First-principles data

intermetallic W2Mo5 (R-3m) by DFT (r2SCAN) => total magnetic moment per atom 0.00 μB/atom
Cu32Cd15CrO64 (copper cadmium chromium oxide) (C2) by r2SCAN+U (remark: the magnetic order is undecided) => max. atomic moment 2.45 μB, net magnetization 0.03 T, Fermi-level spin polarization magnitude 16 %
BiIn3S4 (Cc) by hybrid DFT (HSE06) => theoretical direct gap Eg^dir 1.20 eV, theoretical Eg (with SOC) 1.05 eV
ZnGaAlSe4 (zinc gallium aluminum selenide) (I-4), (102) facet by DFT (r2SCAN) => surface energy per unit area 0.57 J/m^2
RbNdZnSe3 (Cmcm) by DFT (r2SCAN) => formation energy per atom -1.62 eV atom⁻¹
YSb3Te6 (P21/m) by DFT (r2SCAN) => total magnetic moment per atom 0.00 μB/atom
normal spinel magnesium orthostannate by r2SCAN+U => incompressibility 158 GPa
Ta2Ni7 (C2/m), (010) surface, no spin by DFT (r2SCAN) => surface energy per unit area 2.60 J/m^2
HfGeO4 (I41/a), V on Hf's site by r2SCAN, against HSE06's band edges => depth of the donor charge transition level from the CBM 4.42 eV, acceptor ionisation energy (EA − EV) 2.79 eV, ionization energy of the deepest defect level, measured from the nearer band edge 2.79 eV, defect emission peak energy 2.59 eV, defect capture barrier Eb (classical) 1.99 eV
double perovskite NaBa2OsO6 by DFT (r2SCAN) => incompressibility 94 GPa
CaMg3Cr8F48 (P-1) by r2SCAN+U+rVV10 => formation energy per atom -2.62 eV atom⁻¹
Sc3AlSi2 (scandium aluminum silicide) (Cmcm) by DFT (r2SCAN) => incompressibility 95 GPa
(01-120)-oriented ordered ZnSe0.8S0.2 surface (R3m) by r2SCAN+rVV10 => semilocal electron affinity χ = E_vac − EC 4.05 eV, E_vac − E_VBM (semilocal DFT) 5.94 eV
HoGa3 (P63/mmc) by DFT (r2SCAN) => ρ 8.29 g/cc, E_hull (compound itself excluded from the hull) 11 meV per atom, Fermi-level density of states 0.27 per eV per atom; vs experiment: HoGa3 (δ, β-PuAl3 type, P63/mmc): density = 8.26 g/cm³ (X-ray diffraction)
Zn7Pt(O2)8 (R-3) by DFT (r2SCAN) => cell volume per atom 9.9 Å³ per atom
CoCO3 (R-3c) by DFT (r2SCAN) => max. atomic moment 2.59 μB, net magnetization 0.00 T, energy of the lowest non-ferromagnetic order relative to the ferromagnetic state -10 meV per magnetic atom; vs experiment: saturation magnetisation = 0.0603 T (in the basal plane, spontaneous weak ferromagnetic moment of canted antiferromagnet, not sublattice saturation)
Zr5N2 (zirconium nitride) (C2/c), (111) facet by DFT (PBEsol) => electron work function 3.35 eV
Ba3FeSbO7 (I4mm) by r2SCAN+U => relative volume change on filling with lithium 6.1 %, mean lithium intercalation potential 0.43 V, ΔE vs. competing phases (Li-filled host) 112 meV per atom, average binding energy per Li atom in the voids 0.43 eV
double perovskite NiMnIn2O6 by r2SCAN+U => total magnetic moment per atom 0.50 μB/atom
Sr2Zn2As3 (strontium zinc arsenide) (C2/m) by an optimally tuned hybrid with spin-orbit coupling => theoretical VBM–CBM gap 0.69 eV
CaLa8Sc7O24 (calcium lanthanum scandium oxide) (P-1) by hybrid DFT (HSE06) (remark: the magnetic order is undecided) => max. atomic moment 0.31 μB, net magnetization 0.02 T
periclase (magnesium monoxide), Au_{Mg} by the study of a defect (r2SCAN, against HSE06's band edges) => ΔHf of the defect at EF = E_VBM + Eg/2 in its most favorable growth limit 3.62 eV
intermetallic ThCo2Ni3 (Cmmm) by DFT (r2SCAN) => formation energy per atom -0.23 eV atom⁻¹
InTe5 (Cm), interstitial Al by r2SCAN+rVV10 => binding energy of a single interstitial Al atom 1.08 eV, voltage on addition of one Al atom 0.36 V, excess volume of the cell with one added Al atom over the pristine cell 58.2 Å3, ΔM_tot of the cell on adding one Al atom 0.00 μB